Crystal & Space group & Case & Functional & Remark & Result \\
\hline
AlCdAg6 & P4/mmm & - & HSE06 hybrid DFT & doubtful: the cells may differ in a second way, such as a distortion that only some of them made, so their differences needn't come from the stated change & lowest q = 0 optical phonon frequency ν_opt (minus sign if imaginary) 76.28 1/cm \\
NiCoIrV & Pmmm & - & MACE-MPA-0 (machine-learned potential) & - & lowest q = 0 optical phonon frequency ν_opt (minus sign if imaginary) 154.6 1/cm \\
HgSn2PbTe4 & Cmmm & - & PET-MAD-S 1.6 (machine-learned potential) & - & lowest q = 0 optical phonon frequency ν_opt (minus sign if imaginary) -36.30 1/cm \\
Sc3IrO6 & R-3 & - & SevenNet-l3i5 (machine-learned potential) & - & lowest q = 0 optical phonon frequency ν_opt (minus sign if imaginary) 113.8 1/cm \\
SiSn & P63mc & - & GFN1-xTB (tight binding) & - & lowest q = 0 optical phonon frequency ν_opt (minus sign if imaginary) 25.23 1/cm \\
Fe3Cd2B2 & Cmmm & - & MACE-MPA-0 (machine-learned potential) & - & lowest q = 0 optical phonon frequency ν_opt (minus sign if imaginary) 65.12 1/cm \\
Be2GeSiBi4 & I-4 & - & PET-OMat-S (machine-learned potential) & - & lowest q = 0 optical phonon frequency ν_opt (minus sign if imaginary) 51.50 1/cm \\
Au2SbSe & R-3m & - & PET-MAD-S 1.6 (machine-learned potential) & - & lowest q = 0 optical phonon frequency ν_opt (minus sign if imaginary) -56.99 1/cm \\
Pd5Fe & P4/mmm & - & EAM (force field) & - & lowest q = 0 optical phonon frequency ν_opt (minus sign if imaginary) 71.69 1/cm \\
Ag2SrF8 & I422 & - & vdW-DF-cx & - & lowest q = 0 optical phonon frequency ν_opt (minus sign if imaginary) 41.85 1/cm \\
C20H14F4O4 & P-1 & external pressure of 0.5 GPa & r2SCAN+D3(BJ) & - & lowest q = 0 optical phonon frequency ν_opt (minus sign if imaginary) 38.56 1/cm \\
C10HgMn2O10 & P-1 & under biaxial strain of +3% in the (010) plane & rVV10 & - & lowest q = 0 optical phonon frequency ν_opt (minus sign if imaginary) 42.35 1/cm \\
Co4V3NbSi4 & Pm & - & PET-OMat-S (machine-learned potential) & - & lowest q = 0 optical phonon frequency ν_opt (minus sign if imaginary) 148.1 1/cm \\
Mg2GeSiO6 & Cc & - & GGA-PBEsol & - & lowest q = 0 optical phonon frequency ν_opt (minus sign if imaginary) 131.3 1/cm; ⟨ε∞⟩ 3.164; long-wavelength index of refraction (isotropic average) 1.779 \\
AlIrTiCa & F-43m & - & N12 & - & lowest q = 0 optical phonon frequency ν_opt (minus sign if imaginary) 146.5 1/cm; ne − no 0.000 \\
Sn2NiAuCu & P3m1 & - & HISS & - & lowest q = 0 optical phonon frequency ν_opt (minus sign if imaginary) 63.20 1/cm \\